First-principles data

Task: estimate the band alignment in G0W0 (on r2SCAN's bands) result for the (001) Ge3Se5F2 surface (#2).
Answer: G₀W₀ ionization energy (IE) of the lowest-energy facet 8.43 eV and E_vac − E_CBM (G_0W_0) 5.56 eV

Task: estimate the DFT (r2SCAN) result for Fe7Al (I4/mmm).
Answer: mean energy for a set of vacant lattice sites 1.93 eV

Q: What does r2SCAN+rVV10 give for CsPaSb2 (#164)?
A: The E_f is -0.57 eV per atom.

Task: estimate the BEEF-vdW, on RPBE's structures result for the (100) Ti2Ir3O10 surface (#65) (slab: large).
Answer: O adsorption energy (BEEF-vdW) 3.14 eV, E_ads of OOH (BEEF-vdW) 3.72 eV and BEEF-vdW adsorption energy of O relative to that of OOH -0.58 eV

Task: estimate the revTPSS result for La2Ir (#166).
Answer: magnetic moment per atom 0.00 μB/atom

Task: estimate the DFT (r2SCAN) result for the (110) Zr2TaGa surface (#225).
Answer: surface formation energy 1.71 J/m²

Task: estimate the DFT (r2SCAN) result for RbHf3ZrN5 (#160).
Answer: E_f -1.66 eV per atom

Q: What does DD-r2SCANH with spin-orbit coupling give for Y6WO12 (#148)?
A: The lowest direct band-to-band transition energy minus band gap in DD-r2SCANH is 0.06 eV.

Task: estimate the r2SCAN+rVV10 result for In2SbAs (Pna21).
Answer: magnetic moment per atom 0.00 μB/atom

Task: estimate the a learned potential (on structures that it relaxed and DFT didn't) result for iron(III) oxide (#60) (ion: H, by: interstitial, directions: 1).
Answer: MLFF-predicted migration energy Em of H_i along the easiest route 0.18 eV

Q: What does r2SCAN+rVV10 give for PbGaF7 (#12)?
A: The electron density-of-states effective mass is 0.60 m0, the valence-band DOS effective mass is 10.80 m0, the closest approach in energy of the next band to the lowest conduction band in the vicinity of the CBM is 1.89 eV, the electron effective mass in the lightest direction is 0.53 m0, the maximum directional electron effective mass is 0.74 m0 and the energy of the lowest opposite-spin conduction state above the conduction band minimum is 0.00 eV.

Task: estimate the r2SCAN+rVV10 result for C4N5S3 (P21/c).
Answer: magnetic moment per atom 0.00 μB/atom

Task: estimate the DFT (r2SCAN) result for MoHg7P13 (#147).
Answer: crystallographic density Dx 6.53 g/cc, energy relative to competing phases 198 meV atom⁻¹ and cohesive energy 2.42 eV per atom

Task: estimate the DFT (r2SCAN) result for the H interstitial in HfNb2C3 (#71).
Answer: H binding energy (one added atom) -1.51 eV, ΔV_rel(H_i) 3.6 Å^3 and change in total magnetization of the cell upon insertion of one H atom 0.00 μB

Task: estimate the DFT (r2SCAN) result for the (101) surface of TbCrSi (Pnma).
Answer: WF 3.04 eV

Q: What does DFT (r2SCAN) give for the (114) Ta3Ru8Al5 surface (#123)?
A: The surface formation energy is 2.73 J/m².

Q: What does DFT (r2SCAN) give for Ta3Co2Au3 (P2/m) (remark: the magnetic order is undecided)?
A: The magnetic moment per atom is 0.26 μB/atom.

Q: What does DFT (r2SCAN) give for LaRu2B2 (Fddd)?
A: The atomic volume is 15.1 Å^3/atom.

Task: estimate the DFT (r2SCAN) result for the (120) CdZnO2 surface (#26).
Answer: surface formation energy 0.99 J/m²

Task: estimate the DFT (r2SCAN) result for ErScNi (Pnma).
Answer: modulus of rigidity (G) 22 GPa and elastic modulus 59 GPa

Task: estimate the hybrid DFT (HSE06) result for barium telluride (#194).
Answer: calculated E_gap 2.39 eV

Task: estimate the DFT (r2SCAN) result for WNi3 (I4/mmm).
Answer: atomic volume 11.6 Å^3/atom

Task: estimate the DFT (r2SCAN) result for In2Cr3O12 (#230).
Answer: E_f -1.76 eV per atom

Q: What does DFT (r2SCAN) give for the He interstitial in Sc2ZrO (#65)?
A: The He binding energy (one added atom) is -1.93 eV, the ΔV_rel(He_i) is 4.8 Å^3 and the change in total magnetization of the cell upon insertion of one He atom is 0.00 μB.